Calculated properties

Formula & Symmetry & Case & Method & Remark & Highest zone-center phonon [cm-1] \\
\hline
Ba$_{3}$O$_{7}$Ti$_{2}$ & Fmm2 & -2.25% uniaxial strain along [010] & PBEsol & without LO-TO splitting & 654 \\
Al$_{3}$Ru$_{4}$W & I4/mmm & - & MACE-MPA-0 (machine-learned potential) & without LO-TO splitting & 330 \\
NbTa$_{3}$ & Immm & at 8 GPa & LDA & without LO-TO splitting & 206 \\
Pt$_{6}$Sc$_{4}$TiV & C2/m & - & PBEsol & without LO-TO splitting & 293 \\
CoLaP & I4$_{1}$md & -1.6% biaxial strain in the (001) plane & r2SCAN & without LO-TO splitting & 315 \\
O$_{2}$VW & R$\bar{3}$m & - & SevenNet-l3i5 (machine-learned potential) & without LO-TO splitting & 1267 \\
WN2 & Fd-3m & +2.4% biaxial strain in the (001) plane & r2SCAN & without LO-TO splitting & 1226 \\
Fe$_{3}$Ni$_{2}$Pt & Cmmm & - & PBEsol & without LO-TO splitting & 274 \\
N$_{2}$VW$_{2}$Zr & Amm2 & - & PBEsol & without LO-TO splitting & 731 \\
NaScSe2 & I-42d & - & r2SCAN & doubtful: it relaxed to a cell whose proportions differ from the given one's by over 8%; without LO-TO splitting & 288 \\
Al$_{2}$As$_{4}$In$_{3}$Sb & R3m & - & r2SCAN & without LO-TO splitting & 362 \\
Cd5MgS4Se2 & P-3m1 & - & PBEsol & without LO-TO splitting & 313 \\
AlGaN$_{3}$Sc & P3m1 & - & PBEsol & without LO-TO splitting & 703 \\
potassium iodate (KIO$_{3}$) & Pmn2$_{1}$ & - & PBE0-1/3+SOC & without LO-TO splitting & 855 \\
titanium(II) selenide (TiSe) & P$\bar{6}$m2 & - & r2SCAN & without LO-TO splitting & 285 \\
As$_{3}$CuO$_{8}$ & C2/m & - & r2SCAN & without LO-TO splitting & 941 \\
Cd4Zn4S5Se3 & R3m & - & PET-OMAD-S (machine-learned potential) & without LO-TO splitting & 324 \\
CuLa$_{2}$P$_{2}$Pt & P$\bar{6}$m2 & - & SevenNet-l3i5 (machine-learned potential) & without LO-TO splitting & 283 \\
BrClLuScTe$_{2}$ & Pmm2 & - & rVV10 & without LO-TO splitting & 259 \\
AsBi$_{3}$Ge$_{2}$Zn$_{2}$ & C2 & - & PET-OMAD-S (machine-learned potential) & without LO-TO splitting & 233 \\
Ag$_{5}$W & R32 & - & AM05 & without LO-TO splitting & 203 \\
CuRh$_{2}$Sn & P4/mmm & - & PBEsol & without LO-TO splitting & 237 \\
S$_{3}$SeSnTi & C2/m & - & PBEsol & without LO-TO splitting & 343 \\
GaInO$_{6}$Sc$_{2}$ & P$\bar{3}$m1 & -1% uniaxial strain along [0001] & r2SCAN & without LO-TO splitting & 663 \\